Computed values

(110) monoclinic Pb$_5$S$_3$Se$_2$ surface in C2/m, 8.0 Å thin film | LDA (remark: doubtful: it includes the strain energy of another functional's geometry) | γ$_{surf}$ 0.52 J m-2
(001) orthorhombic Sc$_3$Se surface in Cmcm, 4.2 Å thin film | r²SCAN | γ$_{surf}$ 1.55 J m-2
Ti2VCN2 in I4/mmm, (110) surface, 8.3 Å film | TM (remark: doubtful: it includes the strain energy of another functional's geometry) | γ$_{surf}$ 1.71 J m-2
Mo5Ag in P2/m, (100) surface, 10.7 Å film | HISS (remark: doubtful: it includes the strain energy of another functional's geometry) | γ$_{surf}$ 3.08 J m-2
(11$\bar{2}$0) trigonal Ga$_3$PSb$_2$ surface in P3m1, 4.2 Å thin film | PET-OMat-S (machine-learned potential) | γ$_{surf}$ 0.35 J m-2
(100) tetragonal PtZn$_3$ surface in I4/mmm, 5.6 Å thin film | PBEsol | γ$_{surf}$ 1.55 J m-2
(10$\bar{1}$0) trigonal Ti$_6$In$_2$N surface in P$\bar{3}$m1, 10.2 Å thin film | HSE12s (remark: doubtful: it includes the strain energy of another functional's geometry) | γ$_{surf}$ 1.74 J m-2
(100) monoclinic Rb$_2$BaSn$_2$Se$_4$ surface in C2/m, 8.1 Å thin film | PBEsol | γ$_{surf}$ 0.20 J m-2